{"formula": "V_O plus 2 N replacing 2 neighboring O, near the a-HfO2/a-In2O3 heterointerface", "case": "distance from interface 1 into the amorphous HfO2: 2.0 Å", "xc": "HISS", "remark": "one site in one model; a metastable level in HSE06; a nearby site is lower; a lower state of another sort isn't counted; includes a wider rearrangement of the stack; an unsure charge correction; the same calculation in HSE06 missed its lab check", "+5/+4 trap level above the valence band edge of amorphous In2O3 [eV]": 2.49}